First-principles data

compound, method, remark, "standard deviation over samples of the transition level (+1/-1, between each charge's most stable site) [eV]"
H interstitial in 4:1:1 (In:Ga:Sn) amorphous In-Ga-Sn oxide, DD-PBE0, "a learned potential made the glass; not checked against measurements; some of its traps are shallow in r2SCAN, and may ionise in a larger cell", 0.24